| formula | symmetry | theory | ω_p [eV] | RMS Fermi velocity [×10⁵ m/s] | product of electrical resistivity ρ and carrier mean free path λ [×10⁻¹⁶ Ω m²] | minimum plasma frequency [eV] | ω_p,max [eV] | resistivity–mean free path product along the best axis [×10⁻¹⁶ Ω m²] |
|---|---|---|---|---|---|---|---|---|
| SrYSb | No. 139 | r2SCAN+rVV10 | 2.53 | 3.74 | 32.3 | 1.06 | 3.00 | 23.5 |
| Y2AsO | R-3m | r²SCAN | 4.21 | 6.00 | 17.4 | 3.72 | 5.04 | 13.0 |